DFT results

| compound | space group | case | functional | remark | formation enthalpy [eV] |
|---|---|---|---|---|---|
| YPd4Zn8 | C2/m | neutral point defect V_Zn (12-fold site), 26-site supercell, all Δμ = 0 relative to the elemental phases | GGA-PBEsol | - | 1.5 |
| Ta4CuTe4Se4 | I-4m2 | neutral point defect V_Te, 26-site supercell, all Δμ = 0 relative to the elemental phases | r²SCAN | - | 2.0 |
| Zr5Sn3S | P63/mcm | neutral point defect V_Zr (17-fold site), 36-site supercell, all Δμ = 0 relative to the elemental phases | OFR2 | doubtful: it includes the strain energy of another functional's geometry | 2.3 |
| PdNiIn2Bi | P3m1 | neutral Bi vacancy, 30-atom cell, from the pure elements | r²SCAN | - | 0.5 |
| PdBiSe | P3m1 | neutral point defect V_Se, 27-site supercell, all Δμ = 0 relative to the elemental phases | rev-vdW-DF2 | doubtful: it includes the strain energy of another functional's geometry | 1.4 |
| PtNi5Al6 | Pmmm | neutral point defect V_Al (next to 6 Al and 8 Ni), 24-site supercell, all Δμ = 0 relative to the elemental phases | SOGGA11 | doubtful: it includes the strain energy of another functional's geometry | 1.9 |
| Pb6S5Te | C2/m | neutral point defect V_S (site 2 of 3), 36-site supercell, all Δμ = 0 relative to the elemental phases | HSE | doubtful: it includes the strain energy of another functional's geometry | 2.3 |
| Ti4C2AsSe | P-6m2 | neutral Ti vacancy (site 2 of 2), 32-atom cell, from the pure elements | optB88-vdW | doubtful: it includes the strain energy of another functional's geometry | 4.8 |